Computed values

With PBE+D3(BJ), we obtain for Mo$_{4}$Se$_{7}$S (R3m, #160) a density ρ of 6.910 g cm⁻³, an average nearest-neighbour interatomic distance of 2.483 Å, an a of 6.532 Å, a c lattice constant of 18.90 Å, an average bond length from S to its 3 closest atoms of 2.403 Å and an average bond length from Se to its 3 closest atoms of 2.528 Å.
With GGA-PBE, we obtain for Zn8Se2TeS5 (Pm) a density ρ of 4.568 g cm⁻³, an average nearest-neighbour interatomic distance of 2.390 Å, an a of 6.861 Å, a length of lattice vector b of 3.966 Å, a c lattice constant of 13.15 Å and a β angle of the conventional unit cell of 100.1 deg.
Calculations on BaSrHfTiO$_{6}$ (Pmm2, #25) with GGA-PBEsol yield a density ρ of 6.865 g cm⁻³, an average nearest-neighbour interatomic distance of 2.104 Å, an a of 5.672 Å, a length of lattice vector b of 5.677 Å, a c lattice constant of 4.111 Å and an average bond length from Ti to its 6 closest atoms of 1.991 Å.
Calculations on Al2B2N2AsP (Pmm2) with PBE+D3(BJ) yield a density ρ of 2.996 g cm⁻³, an average nearest-neighbour interatomic distance of 1.837 Å, an average bond length from As to its 3 closest atoms of 1.891 Å and an average bond length from P to its 3 closest atoms of 1.811 Å.
Calculations on Cs$_{2}$TeSeO$_{8}$ (I$\bar{4}$m2, #119) with GGA-PBEsol yield a density ρ of 3.990 g cm⁻³, an average nearest-neighbour interatomic distance of 1.968 Å, an a of 5.822 Å, a c lattice constant of 14.75 Å, an average bond length from Se to its 4 closest atoms of 1.659 Å and an average bond length from Te to its 4 closest atoms of 1.837 Å.
Calculations on Al₂GaInP₃As (Ima2) with GGA-PBE yield a density ρ of 3.699 g cm⁻³, an average nearest-neighbour interatomic distance of 2.427 Å, an a of 8.036 Å, a length of lattice vector b of 8.024 Å, a c lattice constant of 11.32 Å and an average bond length from Ga to its 4 closest atoms of 2.430 Å.
With DFT-LDA, we obtain for Mg3Zn2Cd3S8 (Pm) a density ρ of 3.793 g cm⁻³, an average nearest-neighbour interatomic distance of 2.374 Å, an a of 6.867 Å, a length of lattice vector b of 3.950 Å, a c lattice constant of 12.87 Å and a β angle of the conventional unit cell of 90.03 deg.
Calculations on LaB2O4Br (P-1) with r²SCAN yield a density ρ of 4.475 g cm⁻³, an average nearest-neighbour interatomic distance of 1.686 Å, an a of 4.247 Å, a length of lattice vector b of 6.660 Å, a c lattice constant of 8.483 Å and an average nearest-neighbor distance for bromine atoms of 2.968 Å.